First-principles data

formula, system, functional, remark, result
zinc-blende Si0.5Ge0.5, "(F_i + Sn_Ge) complex, an ordered alloy, charge +1", r2SCAN, such values missed their lab check; one k-point can split like atoms by about 0.3 eV, "average change in germanium 2p binding energy from its perfect-crystal value for 2 atoms 3.8 Å from the defect center (initial-state approximation) 0.30 eV; initial-state Ge 2p core-level binding-energy shift relative to the perfect crystal, averaged over 2 atoms 3.9 Å from the defect center (3rd highest value among 3 site types at that distance) 0.16 eV; Ge 2p BE(defective) − BE(pristine), initial state only, single atom, 2nd highest value of 3 kinds of site at 3.9 Å from the defect centre 0.24 eV; initial-state Ge 2p BE shift vs. pristine bulk (one atom at 3.9 Å from the defect center, highest-valued of 3 distinct environments there) 0.31 eV; Ge 2p binding energy shift relative to defect-free bulk in the initial-state approximation (single atom 4.0 Å from the defect centre) 0.30 eV; Ge 2p binding energy shift relative to defect-free bulk in the initial-state approximation (single atom 4.2 Å from the defect centre) 0.20 eV"
diamond-cubic Ge, "(F_i + As_Ge) complex, at the measured lattice, charge 0", r2SCAN, such values missed their lab check; one k-point can split like atoms by about 0.3 eV, average change in germanium 2p binding energy from its perfect-crystal value for 3 atoms 6.2 Å from the defect center (initial-state approximation) -0.16 eV
rutile GeO2, "N_O, charge -1", r2SCAN, such values missed their lab check, "germanium 2p initial-state chemical shift in binding energy, referenced to the perfect lattice and averaged over the 2 atoms in the lower-valued of 2 distinct sets lying 1.8 Å from the centre of the defect -0.83 eV; initial-state chemical shift of the germanium 2p binding energy, referenced to the perfect lattice, for the atom with the higher value of 2 distinct kinds lying 1.8 Å from the centre of the defect -0.76 eV; O 1s binding energy shift relative to defect-free bulk in the initial-state approximation (single atom 2.5 Å from the defect centre) -0.71 eV; average change in oxygen 1s binding energy from its perfect-crystal value for 8 atoms 2.7 Å from the defect center (initial-state approximation) -0.45 eV; average change in oxygen 1s binding energy from its perfect-crystal value for 2 atoms 2.9 Å from the defect center (initial-state approximation) -0.41 eV; O 1s binding energy shift relative to defect-free bulk in the initial-state approximation (single atom 3.2 Å from the defect centre) -0.24 eV"